crystal, symmetry, method, remark, ΔH_mix relative to In3Ga4AlAs8 (Pm) and Sc3Ga4AlAs8 (Pm) [meV atom⁻¹]
monoclinic ordered ScIn0.5Ga2Al0.5As4, Pm, SCAN, doubtful: it includes the strain energy of another functional's geometry, 6.476